| formula | symmetry | system | functional | remark | result |
|---|---|---|---|---|---|
| the reaction CC(O)CHCO* → OCCHCO* + C* on Ru(10-11) | - | - | RPBE//rev-vdW-DF2 | not checked against measurements | surface reaction energy ΔE, each adsorbate in its own cell -0.89 eV |
| pristine W(110) | - | N atom (bonded to 2 C and Hf, and to W of the surface; one of 3 alike) of intact adsorbed Hf(NMe2)4, coverage 0.88 per nm² | RPBE ΔSCF on r2SCAN+rVV10 geometries | not checked against measurements; at best metastable, as a reacted form is lower | ΔBE(N 1s) vs. N bonded to 2 C and Hf in Hf(NMe2)4(g) after adding Φ of the adsorbate-free surface 0.52 eV |
| niobium monoarsenide (NbAs) | I4_1md | shear displacement by [100] across the (010) plane, between atomic planes 1.73 Å apart | RPBE on r2SCAN geometries | not checked against measurements | unstable stacking fault energy γ_usf with in-plane relaxation also allowed 1841 mJ/m² |
| β-Si3N4(0001) with 6.0 OH and 6.0 NH per nm² | - | reaction OH* + BuSH → SBu* + H2O (BuSH = butanethiol), 1.50 nm² cell, gas at 10 Pa | transition-state theory on HSE06-D3(BJ)//r2SCAN+rVV10 | r2SCAN+rVV10 missed its lab check on sticking probabilities; the slab has a lower form | Arrhenius activation energy of the reaction from the adsorbed state at 250 °C 2.37 eV; log10 of the rate constant from the adsorbed state in s⁻¹ at 250 °C -11.7; log kb (base 10, backward reaction, s⁻¹) at 250 °C -2.9; log10 of the reactive uptake coefficient at 250 °C -23.6 |
| amorphous In-Ga-Zn oxide (In:Ga:Zn = 1:3:6) | - | O atom (neighbours Ga at 1.81 Å (which has 4 O), Zn at 2.03 Å (5 O), Zn at 2.03 Å (5 O), In at 2.49 Å (6 O)), defect-free, quenched sample 4, 1 eV broadening, energy scale calibrated to ZnO's measured peak | r2SCAN with half a core hole | such values missed their lab check; a learned potential made the glass | O K-edge absorption onset at a cross section of 0.25 Mb 532.11 eV; O K-edge XAS centroid (528–548 eV) 538.87 eV; position of the 1st of 3 absorption peaks at the O K edge 534.2 eV; O K-edge NEXAFS peak energy (2nd peak out of 3) 537.6 eV; O K-edge absorption peak energy (3rd of 3 peaks) 540.2 eV |
| *MoO2Cl2 → *MoOCl2 + *O over Mo(111) | - | - | rev-vdW-DF2 | this method missed its lab check; it probably has a faster way to split | transition-state energy relative to the adsorbed reactant 0.56 eV; TS energy vs. gas-phase reactant -5.60 eV |
| Ge | P63/mmc | interstitial H at the I3 (T2) stacking fault on (0001), charge +1 | r²SCAN | - | QTAIM charge q(H) on the minimum-energy site in or adjoining the fault -0.39 e; dNN for H on the lowest-energy site in or beside the fault 1.663 Å; Q_Bader(H), far from the fault -0.40 e; shortest bond length of H in the bulk-like region away from the fault 1.659 Å |
| Al(N(CH3)2)2F adsorbed on Al/Ir-terminated IrAl(110) | - | - | RPBE//rev-vdW-DF2 | the same calculation in rev-vdW-DF2 missed its lab check | adsorbate binding energy (negative = attractive) -1.42 eV; E_f [Al(s)/CH4(g)/NH3(g)/HF(g)/H2(g) references] 1.56 eV |
| gaseous MoF2(OH) | - | name: difluoro(hydroxo)molybdenum | ωB97M-V//ωB97X-D3(BJ) | - | change in cation energy upon geometry optimization from the neutral structure -0.67 eV |
| Ir(hfac)(CO)* → Ir(CO)* + hfac* on the Ir(211) surface | - | hfac: hexafluoroacetylacetonate | optB88-vdW//rev-vdW-DF2 | the same calculation in rev-vdW-DF2 missed its lab check; no saddle was found on the path | maximum energy along the proposed reaction path, relative to the adsorbed reactant 0.17 eV |
| gas-phase dissociative electron attachment e⁻ + As(OMe) → As + OCH3⁻ | - | - | ωB97M-V//ωB97X-D3(BJ) | not checked against measurements | 0 K thermochemical limit for the reaction 1.22 eV |
| a-InGaZnO4 | - | interstitial H (charge 0; as H on metal; nearest metals Zn at 1.7 Å, In at 2.2 Å, Ga at 2.7 Å, Ga at 3.1 Å and Ga at 3.2 Å) | r²SCAN | not checked against measurements; a learned potential made the glass; the structure isn't a minimum in HSE06; this form is never the stable one in HSE06 | standard deviation of the full EPR spectrum due to In, Ga and H hyperfine splittings 19.3 mT; residual In, Ga and H hyperfine-induced ESR width without the dominant nucleus (SD of the full spectrum about its centre) 13.2 mT; unpaired-spin participation ratio relative to the cell size (about 170 atoms) 0.054 |